Computed values

With r2SCAN, we obtain for orthorhombic CuPd4Ti5 (space group #47) a shear modulus of elasticity of 59.8 GPa, an elastic modulus of 159 GPa, a Poisson ratio of 0.33, a density of 7.98 g cm⁻³, a K of 156 GPa and a universal anisotropy of 1.1.
Calculations on triclinic CsHPO3F (cesium hydrogen monofluorophosphate) (space group #2) with r2SCAN yield a shear modulus of elasticity of 6.5 GPa, an elastic modulus of 17.3 GPa, a Poisson ratio of 0.33, a density of 3.38 g cm⁻³, a K of 15.6 GPa and a universal anisotropy of 1.2.